Crystal, Space group, System, Method, Remark, ²⁷Al CQ [MHz]
α-Al2O3, R-3c, "substitutional C impurity at the Al site adjacent to a substitutional N impurity at the O site, charge -1, spin 1/2, about C1 symmetry, nucleus: Al with 5 O at 1.87 to 1.99 Å and 1 N at 2.01 Å, 2.87 Å from the atom with the most spin", DD-PBE0 on HSE06 geometries, "this charge is never the stable one; the sign means little, as η is near 1", -3.41